Computed values

The reaction Ge-H* + Ru(tmm)(CO)3 → Ge-Ru(CO)3(tmm·H)* (Ru(tmm)(CO)3 = tricarbonyl(trimethylenemethane)ruthenium) at a full inhibitor layer of (dimethylamino)trimethylsilane (bound by SiMe3(NMe2) + H* → SiC3H9* + C2H7N; 3.3 per nm²) on Si0.5Ge0.5(100), with OH on each dimer's Si and H on its Ge, on alternate sides of the row (1.22 nm² cell, gas at 10 Pa) was studied in transition-state theory on optB88-vdW//r²SCAN+rVV10 (remark: not checked against measurements; a structure isn't fully relaxed; from a constrained structure, not a true saddle; one random arrangement of the alloy; the final products' energy is unknown; with estimated vibrations), where its log10 of the net turnover frequency in s⁻¹ at 150 °C, neglecting competing reactions equals -50.5, its log10 of the net turnover frequency in s⁻¹ at 250 °C, neglecting competing reactions equals -41.0 and its log10 of the net turnover frequency in s⁻¹ at 350 °C, neglecting competing reactions equals -34.5.

Within transition-state theory on ωB97M-V//r²SCAN+rVV10, the reaction O-[C3H9Si]* + Ta(NtBu)(NMe2)3 → O-Ta(NtBu)(NMe2)2* + [C3H9Si]NMe2 (Ta(NtBu)(NMe2)3 = (tert-butylimido)tris(dimethylamido)tantalum) at a full inhibitor layer of (dimethylamino)trimethylsilane (bound by SiMe3(NMe2) + H* → SiC3H9* + C2H7N; 2.8 per nm²) on amorphous SiO2 with 4.1 OH per nm² (1.45 nm² cell, gas at 10 Pa) (remark: not checked against measurements; from a constrained structure, not a true saddle; one patch of a glass that a learned potential made; the slab has a lower form; with estimated vibrations) is found to have a log10 of the net turnover frequency in s⁻¹ at 150 °C, neglecting competing reactions of -26.4, a log10 of the net turnover frequency in s⁻¹ at 250 °C, neglecting competing reactions of -22.2 and a log10 of the net turnover frequency in s⁻¹ at 350 °C, neglecting competing reactions of -19.3.

Within transition-state theory on r²SCAN+rVV10, the reaction MoO2(acac)2 → MoO(acac)2* + O* (MoO2(acac)2 = bis(acetylacetonato)dioxomolybdenum) on pristine Pt(111) (1.67 nm² slab cell, gas phase at 10 Pa) (remark: this method missed its lab check on sticking probabilities; a higher saddle may lie on the way; an unconfirmed saddle; its electronic state is in doubt; the product can fall back, so it assumes a further step that takes 1 s; with estimated vibrations) is found to have a log10 of the net turnover frequency in s⁻¹ at 150 °C, neglecting competing reactions of -5.6, a log10 of the net turnover frequency in s⁻¹ at 250 °C, neglecting competing reactions of -4.1, a log10 of the net turnover frequency in s⁻¹ at 350 °C, neglecting competing reactions of -3.0 and a log10 of the net turnover frequency in s⁻¹ at 450 °C, neglecting competing reactions of -3.5.

The reaction [C6H6N]* + WOCl4 → Cl* + [C6H6N]WOCl3 at a full inhibitor layer of aniline (bound by aniline → C6H6N* + ½ H2; 4.5 per nm²) on bare TiN(100) (1.78 nm² cell, gas at 10 Pa) was studied in transition-state theory on rev-vdW-DF2//r²SCAN+rVV10 (remark: not checked against measurements; from a constrained structure, not a true saddle; in the adsorbed product the ligand only bridges to the surface; other bonds change too; the adsorbed precursor is ionized, so this holds only at about one per cell; the top may be a constrained point on the way into the layer; with estimated vibrations), where its log10 of the net turnover frequency in s⁻¹ at 250 °C, neglecting competing reactions equals -13.6, its log10 of the net turnover frequency in s⁻¹ at 400 °C, neglecting competing reactions equals -11.0 and its log10 of the net turnover frequency in s⁻¹ at 550 °C, neglecting competing reactions equals -9.3.

The reaction O-H* + MoO2(acac)2 → O-MoO2(acac)* + Hacac (MoO2(acac)2 = bis(acetylacetonato)dioxomolybdenum) at a full inhibitor layer of acetic acid (bound by AcOH + OH* → C2H3O2* + H2O; 5.4 per nm²), less one molecule per cell, on a-Al2O3 slab with 7.2 surface OH per nm² (1.11 nm² slab cell, gas phase at 10 Pa) was studied in transition-state theory on optB88-vdW//r²SCAN+rVV10 (remark: not checked against measurements; one patch of a glass that a learned potential made; the inhibitors move aside, over an unknown barrier; the reference layer relaxed to a lower form; the slab has a lower form; with estimated vibrations), where its log10 of the net turnover frequency in s⁻¹ at 150 °C, neglecting competing reactions equals -18.8, its log10 of the net turnover frequency in s⁻¹ at 250 °C, neglecting competing reactions equals -14.8 and its log10 of the net turnover frequency in s⁻¹ at 350 °C, neglecting competing reactions equals -13.1.

The reaction Hf(NMe2)4 → C8H23HfN4* + H* (by C-H scission; Hf(NMe2)4 = tetrakis(dimethylamido)hafnium) at a full inhibitor layer of phenol (bound by phenol → C6H5O* + ½ H2; 2.5 per nm²) on pristine Ru(0001) (1.57 nm² slab cell, gas phase at 10 Pa) was studied in transition-state theory on optB88-vdW//r²SCAN+rVV10 (remark: not checked against measurements; assumes that the H is carried off; with estimated vibrations), where its log10 of the net turnover frequency in s⁻¹ at 150 °C, neglecting competing reactions equals -4.3, its log10 of the net turnover frequency in s⁻¹ at 250 °C, neglecting competing reactions equals -4.7 and its log10 of the net turnover frequency in s⁻¹ at 350 °C, neglecting competing reactions equals -5.0.

The reaction N-H* + MoO2Cl2 → N-MoOCl2(OH)* on θ-phase TaN(0001) capped by one monolayer of NH in the next N positions (0.89 nm² slab cell, gas phase at 10 Pa) was studied in transition-state theory on rev-vdW-DF2//r²SCAN+rVV10 (remark: this method missed its lab check on sticking probabilities; a structure isn't fully relaxed; crowded by its periodic images; its electronic state is in doubt; the adsorbed molecule is an ion; the product can fall back, so it assumes a further step that takes 1 s), where its log10 of the net turnover frequency in s⁻¹ at 150 °C, neglecting competing reactions equals -4.9, its log10 of the net turnover frequency in s⁻¹ at 250 °C, neglecting competing reactions equals -4.1, its log10 of the net turnover frequency in s⁻¹ at 350 °C, neglecting competing reactions equals -5.0 and its log10 of the net turnover frequency in s⁻¹ at 450 °C, neglecting competing reactions equals -6.1.

Within transition-state theory on HSE06-D3(BJ)//r²SCAN+rVV10, the reaction Ru(acac)(CO)2* + H2 → RuH(CO)2* + Hacac on amorphous Ta2O5 with 4.7 OH per nm², carrying the product of O-H* + Ru(acac)2(CO)2 → O-Ru(acac)(CO)2* + Hacac (1.27 nm² slab cell, gas phase at 10 Pa) (remark: not checked against measurements; a lower path may exist; one patch of a glass that a learned potential made; the precursor's own reaction is doubtful; the reference surface relaxed to a lower form; the slab has a lower form) is found to have a log10 of the net turnover frequency in s⁻¹ at 150 °C, neglecting competing reactions of -16.3, a log10 of the net turnover frequency in s⁻¹ at 250 °C, neglecting competing reactions of -12.5, a log10 of the net turnover frequency in s⁻¹ at 350 °C, neglecting competing reactions of -10.0 and a log10 of the net turnover frequency in s⁻¹ at 450 °C, neglecting competing reactions of -8.2.

Within transition-state theory on optB88-vdW//r²SCAN+rVV10, the reaction C6H11* + H2O → C6H12O + H* at a full inhibitor layer of 3-hexyne (bound by hexyne + H* → C6H11*; 2.7 per nm²) on amorphous WO3 with 4.1 OH/nm² (model of the native oxide on W) (1.46 nm² slab cell, gas phase at 10 Pa) (remark: r2SCAN+rVV10 missed its lab check on layers' densities and losses; an approximate top, which may be no true saddle; one patch of a glass that a learned potential made; the loss may only thin the layer; with estimated vibrations) is found to have a log10 of the net turnover frequency in s⁻¹ at 150 °C, neglecting competing reactions of -18.6, a log10 of the net turnover frequency in s⁻¹ at 250 °C, neglecting competing reactions of -14.6, a log10 of the net turnover frequency in s⁻¹ at 350 °C, neglecting competing reactions of -11.8 and a log10 of the net turnover frequency in s⁻¹ at 450 °C, neglecting competing reactions of -9.8.

The reaction MoOCl4 → MoOCl3* + Cl* on clean NiAl(110) surface (0.92 nm² slab cell, gas phase at 10 Pa) was studied in transition-state theory on optB88-vdW//r²SCAN+rVV10 (remark: r2SCAN+rVV10 missed its lab check on sticking probabilities; the product can fall back, so it assumes a further step that takes 1 s), where its log10 of the net turnover frequency in s⁻¹ at 150 °C, neglecting competing reactions equals 1.7, its log10 of the net turnover frequency in s⁻¹ at 250 °C, neglecting competing reactions equals 1.4, its log10 of the net turnover frequency in s⁻¹ at 350 °C, neglecting competing reactions equals 1.1 and its log10 of the net turnover frequency in s⁻¹ at 450 °C, neglecting competing reactions equals 0.9.

Within transition-state theory on r²SCAN+rVV10, the reaction Hf(NMe2)4 → C8H23HfN4* + H* (by C-H scission; Hf(NMe2)4 = tetrakis(dimethylamido)hafnium) at a full inhibitor layer of butylphosphonic acid (bound by BuPO3H2 → PC4H10O3* + ½ H2; 5.4 per nm²) on bare Co(0001) (1.47 nm² cell, gas at 10 Pa) (remark: not checked against measurements; a surface atom is drawn up, over an unknown barrier; from a constrained structure, not a true saddle; the final products' energy is unknown; with estimated vibrations) is found to have a log10 of the net turnover frequency in s⁻¹ at 150 °C, neglecting competing reactions of -72.2, a log10 of the net turnover frequency in s⁻¹ at 250 °C, neglecting competing reactions of -59.4 and a log10 of the net turnover frequency in s⁻¹ at 350 °C, neglecting competing reactions of -50.7.

Within transition-state theory on r²SCAN+rVV10, the reaction [C2H3O2]* + HfCp(OMe)3 → OMe* + [C2H3O2]Hf(C5H5)(OMe)2* (HfCp(OMe)3 = (cyclopentadienyl)trimethoxohafnium) at a full inhibitor layer of acetic acid (bound by AcOH → C2H3O2* + ½ H2; 6.7 per nm²) on pristine Cu(111) (1.48 nm² slab cell, gas phase at 10 Pa) (remark: not checked against measurements; a higher saddle may lie on the way; a product has no bond to the surface, and might desorb; a surface atom is drawn up, over an unknown barrier; from a constrained structure, not a true saddle; the product can fall back, so it assumes a further step that takes 1 s; with estimated vibrations) is found to have a log10 of the net turnover frequency in s⁻¹ at 150 °C, neglecting competing reactions of -35.5, a log10 of the net turnover frequency in s⁻¹ at 250 °C, neglecting competing reactions of -31.8 and a log10 of the net turnover frequency in s⁻¹ at 350 °C, neglecting competing reactions of -29.3.

The reaction [C2H5S]* + Mo(CO)6 → [C2H5S]Mo(CO)5* + CO at a full inhibitor layer of ethanethiol (bound by EtSH → C2H5S* + ½ H2; 5.9 per nm²), less one molecule per cell, on bare Mo(110) (1.54 nm² cell, gas at 10 Pa) was studied in transition-state theory on optB88-vdW//r²SCAN+rVV10 (remark: not checked against measurements; from a constrained structure, not a true saddle; the separated products may be too high; with estimated vibrations), where its log10 of the net turnover frequency in s⁻¹ at 150 °C, neglecting competing reactions equals -12.7, its log10 of the net turnover frequency in s⁻¹ at 250 °C, neglecting competing reactions equals -11.0 and its log10 of the net turnover frequency in s⁻¹ at 350 °C, neglecting competing reactions equals -9.8.

Within transition-state theory on rev-vdW-DF2//r²SCAN+rVV10, the reaction O-H* + HfI4 → O-HfI3* + HI at a full inhibitor layer of (dimethylamino)trimethylsilane (bound by SiMe3(NMe2) + H* → SiC3H9* + C2H7N; 2.5 per nm²) on a-HfO2 slab with 6.7 surface OH per nm² (1.19 nm² slab cell, gas phase at 10 Pa) (remark: not checked against measurements; one patch of a glass that a learned potential made; with estimated vibrations) is found to have a log10 of the net turnover frequency in s⁻¹ at 150 °C, neglecting competing reactions of -11.0, a log10 of the net turnover frequency in s⁻¹ at 250 °C, neglecting competing reactions of -9.2 and a log10 of the net turnover frequency in s⁻¹ at 350 °C, neglecting competing reactions of -8.0.

The reaction Hf(NEtMe)4 → Hf(NEtMe)3* + NEtMe* (Hf(NEtMe)4 = tetrakis(ethylmethylamido)hafnium) on amorphous InGaZnO4 with 6.9 OH per nm² (2.33 nm² cell, gas at 10 Pa) was studied in transition-state theory on rev-vdW-DF2//r²SCAN+rVV10 (remark: this method missed its lab check on sticking probabilities; a higher saddle may lie on the way; a lower path may exist; includes a rearrangement of the surface; one patch of a glass that a learned potential made; the adsorbed molecule has a nearly broken bond; the product can fall back, so it assumes a further step that takes 1 s; the slab has a lower form; with estimated vibrations), where its log10 of the net turnover frequency in s⁻¹ at 150 °C, neglecting competing reactions equals -11.4, its log10 of the net turnover frequency in s⁻¹ at 250 °C, neglecting competing reactions equals -9.3, its log10 of the net turnover frequency in s⁻¹ at 350 °C, neglecting competing reactions equals -9.0 and its log10 of the net turnover frequency in s⁻¹ at 450 °C, neglecting competing reactions equals -10.3.

The reaction Mo(CO)6 → Mo(CO)5* + CO at a full inhibitor layer of octylphosphonic acid (bound by OctPO3H2 + NH2* → PC8H18O3* + NH3; 4.3 per nm²) on a-Si3N4 surface bearing 4.3 NH2 groups and 4.3 NH groups per nm² (1.16 nm² slab cell, gas phase at 10 Pa) was studied in transition-state theory on HSE06-D3(BJ)//r²SCAN+rVV10 (remark: not checked against measurements; from a constrained structure, not a true saddle; its edge-sharing tetrahedra may be unusually reactive; one patch of a glass that a learned potential made; other bonds change too; the final products' energy is unknown; the slab has a lower form; with estimated vibrations), where its log10 of the net turnover frequency in s⁻¹ at 150 °C, neglecting competing reactions equals -100.2, its log10 of the net turnover frequency in s⁻¹ at 250 °C, neglecting competing reactions equals -81.1 and its log10 of the net turnover frequency in s⁻¹ at 350 °C, neglecting competing reactions equals -68.1.

Within transition-state theory on rev-vdW-DF2//r²SCAN+rVV10, the reaction Ge-H* + MoOCl4 → Ge-(MoOCl4·H)* on Ge(100)-(2×1), with one H on each dimer atom (1.28 nm² cell, gas at 10 Pa) (remark: this method missed its lab check on sticking probabilities; a higher saddle may lie on the way; an electron probably moves on adsorption; the product can fall back, so it assumes a further step that takes 1 s; with estimated vibrations) is found to have a log10 of the net turnover frequency in s⁻¹ at 150 °C, neglecting competing reactions of -12.3, a log10 of the net turnover frequency in s⁻¹ at 250 °C, neglecting competing reactions of -12.5, a log10 of the net turnover frequency in s⁻¹ at 350 °C, neglecting competing reactions of -12.6 and a log10 of the net turnover frequency in s⁻¹ at 450 °C, neglecting competing reactions of -12.7.

Within transition-state theory on r²SCAN+rVV10, the reaction Mo(cht)(CO)2* + H2 → Mo(cht)(CO)2(H2) (which leaves the surface) on Cu2O(100) with 5.6 bridging OH per nm² (a model of copper's native oxide), carrying the product of Mo(cht)(CO)3 → Mo(cht)(CO)2* + CO (1.43 nm² slab cell, gas phase at 10 Pa) (remark: not checked against measurements; the reference surface relaxed to a lower form) is found to have a log10 of the net turnover frequency in s⁻¹ at 150 °C, neglecting competing reactions of -6.1, a log10 of the net turnover frequency in s⁻¹ at 250 °C, neglecting competing reactions of -4.2, a log10 of the net turnover frequency in s⁻¹ at 350 °C, neglecting competing reactions of -2.8 and a log10 of the net turnover frequency in s⁻¹ at 450 °C, neglecting competing reactions of -1.9.

Within transition-state theory on r²SCAN+rVV10, the reaction MoCl5 → MoCl4* + Cl* at a full inhibitor layer of acetone (bound by acetone → C3H5O* + ½ H2; 4.7 per nm²), less one molecule per cell, on pristine W(110) (1.48 nm² slab cell, gas phase at 10 Pa) (remark: not checked against measurements; the inhibitors move aside, over an unknown barrier; the product can fall back, so it assumes a further step that takes 1 s; with estimated vibrations) is found to have a log10 of the net turnover frequency in s⁻¹ at 250 °C, neglecting competing reactions of -3.4, a log10 of the net turnover frequency in s⁻¹ at 400 °C, neglecting competing reactions of -2.4 and a log10 of the net turnover frequency in s⁻¹ at 550 °C, neglecting competing reactions of -1.8.

Within transition-state theory on HSE06-D3(BJ)//r²SCAN+rVV10, the reaction Ru(C6H6)(chd·H)* + H2 → RuH(C6H6)* + chd·H2 on amorphous MoO3 with 4.1 OH per nm² (a model of molybdenum's native oxide), carrying the product of O-H* + Ru(C6H6)(chd) → O-Ru(C6H6)(chd·H)* (1.46 nm² cell, gas at 10 Pa) (remark: not checked against measurements; a lower path may exist; one patch of a glass that a learned potential made; the precursor's own reaction is doubtful; with estimated vibrations) is found to have a log10 of the net turnover frequency in s⁻¹ at 150 °C, neglecting competing reactions of -15.8, a log10 of the net turnover frequency in s⁻¹ at 250 °C, neglecting competing reactions of -11.7, a log10 of the net turnover frequency in s⁻¹ at 350 °C, neglecting competing reactions of -9.2 and a log10 of the net turnover frequency in s⁻¹ at 450 °C, neglecting competing reactions of -7.5.

Within transition-state theory on r²SCAN+rVV10, the reaction Hf(NMe2)4 → C8H23HfN4* + H* (by C-H scission; Hf(NMe2)4 = tetrakis(dimethylamido)hafnium) on pristine Rh(111) (0.99 nm² slab cell, gas phase at 10 Pa) (remark: this method missed its lab check on sticking probabilities; assumes that the H is carried off; crowded by its periodic images; r2SCAN+rVV10's magnetism here may be an artefact) is found to have a log10 of the net turnover frequency in s⁻¹ at 150 °C, neglecting competing reactions of 4.1, a log10 of the net turnover frequency in s⁻¹ at 250 °C, neglecting competing reactions of 4.1, a log10 of the net turnover frequency in s⁻¹ at 350 °C, neglecting competing reactions of 4.0 and a log10 of the net turnover frequency in s⁻¹ at 450 °C, neglecting competing reactions of 4.0.

Within transition-state theory on r²SCAN+rVV10, the reaction O-H* + Ti(NMe2)4 → O-Ti(NMe2)3* + HNMe2 (Ti(NMe2)4 = tetrakis(dimethylamido)titanium) on amorphous RuO2 film on Ru(0001) bearing 3.8 OH/nm² (model of the native oxide on Ru) (1.57 nm² slab cell, gas phase at 10 Pa) (remark: this method missed its lab check on sticking probabilities; a structure isn't fully relaxed; includes a change of the surface's moments; includes a rearrangement of the surface; its electronic state is in doubt; one patch of a glass that a learned potential made) is found to have a log10 of the net turnover frequency in s⁻¹ at 150 °C, neglecting competing reactions of 4.2, a log10 of the net turnover frequency in s⁻¹ at 250 °C, neglecting competing reactions of 4.2, a log10 of the net turnover frequency in s⁻¹ at 350 °C, neglecting competing reactions of 4.1 and a log10 of the net turnover frequency in s⁻¹ at 450 °C, neglecting competing reactions of 4.1.

The reaction MoO2Cl2 → MoO2Cl* + Cl* at a full inhibitor layer of (dimethylamino)trimethylsilane (bound by SiMe3(NMe2) → SiC5H14N* + H*; 2.7 per nm²), less one molecule per cell, on bare CoSi2(111) with the surface stacking sequence Si/Co/Si (1.10 nm² slab cell, gas phase at 10 Pa) was studied in transition-state theory on r²SCAN+rVV10 (remark: not checked against measurements; from a constrained structure, not a true saddle; the product can fall back, so it assumes a further step that takes 1 s; with estimated vibrations), where its log10 of the net turnover frequency in s⁻¹ at 250 °C, neglecting competing reactions equals 4.2, its log10 of the net turnover frequency in s⁻¹ at 400 °C, neglecting competing reactions equals 3.9 and its log10 of the net turnover frequency in s⁻¹ at 550 °C, neglecting competing reactions equals 3.5.

The reaction Si-H* + MoOCl4 → Si-Cl* + MoHOCl3 on Si(100)-(2×1), with one NH2 and one H on each dimer, and every NH2 on the same side of the row (1.18 nm² cell, gas at 10 Pa) was studied in transition-state theory on optB88-vdW//r²SCAN+rVV10 (remark: r2SCAN+rVV10 missed its lab check on sticking probabilities; an electron probably moves on adsorption; with estimated vibrations), where its log10 of the net turnover frequency in s⁻¹ at 150 °C, neglecting competing reactions equals 3.3, its log10 of the net turnover frequency in s⁻¹ at 250 °C, neglecting competing reactions equals 4.1, its log10 of the net turnover frequency in s⁻¹ at 350 °C, neglecting competing reactions equals 4.0 and its log10 of the net turnover frequency in s⁻¹ at 450 °C, neglecting competing reactions equals 3.8.

Within transition-state theory on rev-vdW-DF2//r²SCAN+rVV10, the reaction C4H7O* + H2O → butanal + OH* at a full inhibitor layer of butanal (bound by butanal → C4H7O* + H*; 3.8 per nm²) on clean C54-TiSi2(001) surface (1.57 nm² slab cell, gas phase at 10 Pa) (remark: r2SCAN+rVV10 missed its lab check on layers' densities and losses; the loss may only thin the layer; the saddle covers only part of the step; the slab has a lower form) is found to have a log10 of the net turnover frequency in s⁻¹ at 150 °C, neglecting competing reactions of -2.0, a log10 of the net turnover frequency in s⁻¹ at 250 °C, neglecting competing reactions of 1.8, a log10 of the net turnover frequency in s⁻¹ at 350 °C, neglecting competing reactions of 3.6 and a log10 of the net turnover frequency in s⁻¹ at 450 °C, neglecting competing reactions of 3.4.

The reaction O-[C3H9Si]* + HfCl4 → O-HfCl3* + [C3H9Si]Cl at a full inhibitor layer of (dimethylamino)trimethylsilane (bound by SiMe3(NMe2) + H* → SiC3H9* + C2H7N; 3.0 per nm²) on hydroxylated ZrO2(-111) in the monoclinic phase, with 4.5 bridging OH/nm² (1.33 nm² slab cell, gas phase at 10 Pa) was studied in transition-state theory on optB88-vdW//r²SCAN+rVV10 (remark: not checked against measurements; from a constrained structure, not a true saddle; the top may be a constrained point on the way into the layer; with estimated vibrations), where its log10 of the net turnover frequency in s⁻¹ at 150 °C, neglecting competing reactions equals -8.8, its log10 of the net turnover frequency in s⁻¹ at 250 °C, neglecting competing reactions equals -7.5 and its log10 of the net turnover frequency in s⁻¹ at 350 °C, neglecting competing reactions equals -6.6.